Relaxed structures from a DFT study of the reaction MoO2Br2* → MoO2Br* + Br* on Si-terminated tetragonal MoSi2(112) precovered with 5.6 I per nm²

They can include metastable forms and reference structures, such as a clean host or a free molecule. Learned potentials proposed many of the starting structures, and made any amorphous part.

A slab (I7Mo24Si60), relaxed in rev-vdW-DF2 with the first 48 atoms held:
91
Lattice="12.8556 0 0 -3.222 9.6417 0 0 0 25" pbc="T T F"
Si 3.178 3.18 6
Si 9.606 3.18 6
Si -0.039 6.394 6
Si 6.389 6.394 6
Si 3.172 9.608 6
Si 9.6 9.608 6
Si 5.609 2.397 6.673
Si 12.036 2.397 6.673
Si 2.392 5.611 6.673
Si 8.82 5.611 6.673
Si -0.825 8.825 6.673
Si 5.603 8.825 6.673
Mo 1.581 1.583 7.321
Mo 8.009 1.583 7.321
Mo 4.793 4.797 7.321
Mo 11.22 4.797 7.321
Mo 1.576 8.011 7.321
Mo 8.004 8.011 7.321
Si 3.982 0.769 7.968
Si 10.41 0.769 7.968
Si 0.765 3.983 7.968
Si 7.193 3.983 7.968
Si 3.977 7.197 7.968
Si 10.404 7.197 7.968
Si 3.196 3.199 8.641
Si 9.624 3.199 8.641
Si -0.02 6.413 8.641
Si 6.407 6.413 8.641
Si 3.191 9.627 8.641
Si 9.619 9.627 8.641
Mo 5.597 2.385 9.289
Mo 12.024 2.385 9.289
Mo 2.38 5.599 9.289
Mo 8.808 5.599 9.289
Mo -0.836 8.813 9.289
Mo 5.591 8.813 9.289
Si 1.57 1.571 9.937
Si 7.997 1.571 9.937
Si 4.781 4.785 9.937
Si 11.209 4.785 9.937
Si 1.564 7.999 9.937
Si 7.992 7.999 9.937
Si 4 0.787 10.609
Si 10.428 0.787 10.609
Si 0.784 4.001 10.609
Si 7.212 4.001 10.609
Si 3.995 7.215 10.609
Si 10.423 7.215 10.609
Mo 3.188 3.192 11.234
Mo 9.625 3.201 11.239
Mo -0.021 6.406 11.242
Mo 6.388 6.413 11.263
Mo 3.192 9.605 11.251
Mo 9.629 9.625 11.261
Si 5.577 2.406 11.891
Si 12.045 2.393 11.866
Si 8.844 5.616 11.859
Si 2.335 5.658 11.857
Si -0.81 8.829 11.881
Si 5.598 8.826 11.868
Si 1.617 1.602 12.648
Si 4.9 4.75 12.635
Si 8.024 1.576 12.739
Si 11.218 4.783 12.748
Si 1.561 7.991 12.768
Si 8.027 8.006 12.782
Mo 10.442 0.799 13.107
Mo 7.258 4.011 13.128
Mo -2.413 7.218 13.124
Mo 4.029 0.79 13.165
Mo 0.778 3.981 13.152
Mo 4.034 7.256 13.244
Si 9.611 3.154 13.834
Si 3.211 9.58 13.806
Si -0.04 6.294 13.873
Si 6.448 6.345 13.85
Si 9.635 9.607 13.857
Si 2.967 4.949 14.044
Si 5.965 2.235 14.473
Si 12.016 2.442 14.477
Si 2.899 2.647 14.49
Si 8.947 5.617 14.468
Si -0.598 8.658 14.478
Si 5.928 8.749 14.456
I 3.302 6.568 15.992
I 6.352 2.185 16.934
I 11.531 2.629 16.929
I 6.079 8.843 16.942
I 2.468 2.644 16.951
I 8.878 5.734 16.953
I -0.457 8.33 16.964
